According to r2SCAN+U shifted to the HSE06 gap, V2AuO6 [Ibam] has a direct absorption at 589 nm of 1.6 per μm.
According to r2SCAN + SOC, Ga2CuNi9 [P4/mmm] has a magnetic anisotropy constant of -0.19 MJ/m³ and a magnetic anisotropy energy of -0.018 meV per magnetic atom.
According to r2SCAN with HSE06 band edges, Ti substituting for Ta (Ti_Ta) in ordered LiTa0.5Nb0.5O3 [R3] (under the most favorable growth conditions for the defect) has a formation energy with Fermi level at valence band top (charge +2) of -0.82 eV.
At the r2SCAN+U+rVV10 level, CrAgCs2Cl6 double perovskite [Fm-3m] shows a mean spins with what they induce (Cr) of 3 μB.